Q: What does r2SCAN give for Hf3Co2Si3 (space group Cmcm)?
A: The compression modulus is 178 GPa.

Q: What does HSE06 give for monoclinic Cd2AuGaSe2S2 (space group No. 8)?
A: The calculated band-gap energy is 0.68 eV.

Task: estimate the r²SCAN+rVV10 result for monoclinic Ag16HfSn7Te16Se8 (space group No. 6).
Answer: density 6.06 g/cc, formation energy ΔE_cp relative to the most competing phases 89 meV atom⁻¹ and E_coh per atom 3.18 eV/atom

Task: estimate the r2SCAN result for the (111) surface of Pt (space group Fm-3m).
Answer: adsorption energy E_ads of H at the r2SCAN level -0.54 eV, CO adsorption energy using the regularized-restored SCAN (r²SCAN) functional -1.91 eV and atomic hydrogen adsorption energy minus CO adsorption energy from the r²SCAN meta-GGA 1.37 eV

Q: What does r2SCAN give for triclinic Zr15NbO32 (space group No. 1) (remark: the magnetic order is undecided)?
A: The maximum local moment m_max is 0.44 μ_B, the magnetic polarization J is 0.02 T and the ferromagnetic stabilization energy relative to the lowest competing magnetic order is 0.0 meV per magnetic atom.

Q: What does r2SCAN give for hexagonal CeOs3B2 (space group No. 191)?
A: The calculated band-gap energy is 0.00 eV.

Q: What does the study of adsorption in HSE06 (starting from r²SCAN's structures) give for trigonal Co2AlSn2(0001) surface (space group No. 164)?
A: The energy of hydrogen adsorption with the Heyd–Scuseria–Ernzerhof (HSE06) functional is -0.092 eV, the HSE06 adsorption energy of CO is -0.97 eV and the HSE06-calculated ΔE_H* − ΔE_CO* is 0.88 eV.

Task: estimate the the study of doping limits (r²SCAN, against HSE06's band edges) result for monoclinic HgAu2GeSeS3 (space group No. 8).
Answer: n-type doping limit below the conduction band minimum 1.13 eV

Task: estimate the r²SCAN+rVV10 result for orthorhombic Zn2BeO3(100) surface (space group No. 44).
Answer: electron affinity at the semilocal level 3.88 eV and E_vac − E_VBM (semilocal DFT) 6.16 eV

Task: estimate the r2SCAN result for Nb2Mn3Si (space group P63/mmc).
Answer: density 7.67 g/cc, formation energy ΔE_cp relative to the most competing phases 21 meV atom⁻¹, E_coh per atom 4.85 eV/atom and D(E_F) 0.83 per eV per atom

Task: estimate the r2SCAN result for tetragonal SrCu2GeS4 (space group No. 121).
Answer: magnetization M 0.00 Bohr magnetons per atom

Q: What does r2SCAN give for interstitial B in Pd7Au5 (space group C2/m)?
A: The interstitial boron binding energy is 0.93 eV, the volume change on inserting one B atom is 8.9 Å^3 and the change in total cell magnetisation on addition of one boron atom is 0.00 μ_B.

Q: What does r2SCAN give for orthorhombic YNiGa (space group No. 62)?
A: The volume is 17.8 Å3/atom.

Task: estimate the r2SCAN result for tetragonal Nb3Ga2(100) surface (space group No. 127).
Answer: E_vac − E_F 3.96 eV

Task: estimate the r2SCAN result for rhombohedral ErLu2Fe9(11-26) surface (space group No. 166).
Answer: surface formation energy 1.89 J/m²

Task: estimate the r²SCAN+rVV10 result for α-P4S5.
Answer: magnetization M 0.00 Bohr magnetons per atom

Task: estimate the BEEF-vdW, on RPBE's structures result for B2 FeCo(110) surface (space group No. 221) (slab: large).
Answer: energy of adsorption E_ad of oxygen at the BEEF-vdW level -0.63 eV

Q: What does PBEsol give for interstitial H in Sc5SiS4 (space group I4/m)?
A: The interstitial hydrogen binding energy is -0.47 eV, the volume change on inserting one H atom is 2.2 Å^3 and the change in total cell magnetisation on addition of one hydrogen atom is 0.00 μ_B.

Task: estimate the HSE06 result for GaSiO3 (space group I41/a).
Answer: calculated band-gap energy 4.38 eV

Task: estimate the r²SCAN+rVV10 result for hexagonal Co2AsTe2 (space group No. 194).
Answer: compression modulus 58 GPa

Q: What does r2SCAN give for cubic ordered Cd0.75Zn0.25Se (space group No. 215)?
A: The volume is 27.2 Å3/atom.

Task: estimate the DD-r²SCANH with spin-orbit coupling result for Mg3HgTe4 (space group I-42m).
Answer: calculated band-gap energy 2.49 eV

Task: estimate the r2SCAN result for MnFe14Co (space group Cmmm).
Answer: maximum local moment m_max 3.37 μ_B, magnetic polarization J 2.62 T, abs(P(E_F)) 58 % and ferromagnetic stabilization energy relative to the lowest competing magnetic order 10 meV per magnetic atom

Q: What does r²SCAN+rVV10 give for monoclinic ordered Hg0.4Cd0.4Zn0.2Te(101) surface (space group No. 5)?
A: The surface formation energy is 0.34 J/m².